Calculated properties

Ti2Ag5 (space group I4/mmm) by AM05 → electronic density of states near the Fermi level (within about 0.2 eV) 0.445 states/eV per atom